ωB97X-D3(BJ) run on gaseous MoS, name: molybdenum monosulfide finished: energy of zero-point vibrations = 0.032 eV, harmonic frequency ωe = 522 cm-1
ωB97X-D3(BJ) run on gaseous BMe(OH)2, name: dihydroxy(methyl)borane finished: energy of zero-point vibrations = 1.938 eV
ωB97X-D3(BJ) run on gaseous BMe(OMe)⁻, singlet, anion of: methoxo(methyl)boron finished: energy of zero-point vibrations = 2.167 eV
ωB97X-D3(BJ) run on gaseous Hthd, name: 2,2,6,6-tetramethyl-3,5-heptanedione (enol) finished: energy of zero-point vibrations = 8.022 eV
ωB97X-D3(BJ) run on gaseous Sn(CF3)⁺, singlet, cation of: (trifluoromethyl)tin finished: energy of zero-point vibrations = 0.349 eV, lowest vibrational frequency in the harmonic approximation = 75 cm-1, max. harmonic vib. freq. = 1166 cm-1
ωB97X-D3(BJ) run on gaseous GaCl3(C2H4)⁺, doublet, in loosely held pieces, cation of: trichloro(ethylene)gallium (remark: DFT may falsely share the charge between the ion's pieces) finished: energy of zero-point vibrations = 1.545 eV
ωB97X-D3(BJ) run on gaseous Rh(acac)(C2H4)⁻, doublet, anion of: (acetylacetonato)(ethylene)rhodium finished: energy of zero-point vibrations = 4.464 eV
ωB97X-D3(BJ) run on gaseous VI4⁻, triplet, anion of: vanadium tetraiodide finished: energy of zero-point vibrations = 0.080 eV, lowest vibrational frequency in the harmonic approximation = 39 cm-1, max. harmonic vib. freq. = 300 cm-1
ωB97X-D3(BJ) run on gaseous Si(iBu)Cl3, name: trichloro(isobutyl)silane finished: energy of zero-point vibrations = 3.517 eV
ωB97X-D3(BJ) run on gaseous Hf(NEtMe), name: (ethylmethylamido)hafnium finished: energy of zero-point vibrations = 2.996 eV
ωB97X-D3(BJ) run on gaseous MgH(NEtMe)⁺, doublet, cation of: (ethylmethylamido)hydridomagnesium finished: energy of zero-point vibrations = 3.094 eV
ωB97X-D3(BJ) run on gaseous Me-amd⁺, singlet, rearranged, cation of: the neutral radical of the N,N'-dimethylacetamidinato ligand finished: energy of zero-point vibrations = 3.516 eV
ωB97X-D3(BJ) run on gaseous Ti(NMe2)3⁻, triplet, anion of: tris(dimethylamido)titanium (remark: a ground state's spin is unsure) finished: energy of zero-point vibrations = 6.555 eV
ωB97X-D3(BJ) run on gaseous ZnCl(hmds)⁻, doublet, anion of: (bis(trimethylsilyl)amido)chlorozinc finished: energy of zero-point vibrations = 6.255 eV
ωB97X-D3(BJ) run on gaseous ZrCl4(NMe3)⁺, doublet, in loosely held pieces, cation of: tetrachloro(trimethylamine)zirconium finished: energy of zero-point vibrations = 3.419 eV
ωB97X-D3(BJ) run on gaseous GeF(NH2)3⁻, doublet, anion of: triaminofluorogermane (remark: the ion is at best metastable) finished: energy of zero-point vibrations = 2.143 eV
ωB97X-D3(BJ) run on gaseous CH3I⁻, doublet, in loosely held pieces, anion of: iodomethane finished: energy of zero-point vibrations = 0.833 eV, lowest vibrational frequency in the harmonic approximation = 75 cm-1, max. harmonic vib. freq. = 3285 cm-1
ωB97X-D3(BJ) run on gaseous GaMe2(NEt2), name: (diethylamido)dimethylgallium finished: energy of zero-point vibrations = 5.760 eV
ωB97X-D3(BJ) run on gaseous SiH2Br2, name: dibromosilane finished: energy of zero-point vibrations = 0.540 eV, lowest vibrational frequency in the harmonic approximation = 121 cm-1, max. harmonic vib. freq. = 2315 cm-1
ωB97X-D3(BJ) run on gaseous ZrCl4(OH2), name: aquatetrachlorozirconium finished: energy of zero-point vibrations = 0.819 eV, lowest vibrational frequency in the harmonic approximation = 58 cm-1, max. harmonic vib. freq. = 3908 cm-1
ωB97X-D3(BJ) run on gaseous LaMeCl2⁻, doublet, anion of: dichloro(methyl)lanthanum finished: energy of zero-point vibrations = 0.929 eV, lowest vibrational frequency in the harmonic approximation = 40 cm-1, max. harmonic vib. freq. = 3075 cm-1
ωB97X-D3(BJ) run on gaseous Zr(OiPr)⁺, triplet, cation of: isopropoxozirconium finished: energy of zero-point vibrations = 2.686 eV
ωB97X-D3(BJ) run on gaseous SiH2(NEtMe)⁺, singlet, cation of: (ethylmethylamido)dihydridosilicon finished: energy of zero-point vibrations = 3.532 eV
ωB97X-D3(BJ) run on gaseous YH2(NH2)⁻, doublet, anion of: amidodihydridoyttrium finished: energy of zero-point vibrations = 0.849 eV, lowest vibrational frequency in the harmonic approximation = 88 cm-1, max. harmonic vib. freq. = 3621 cm-1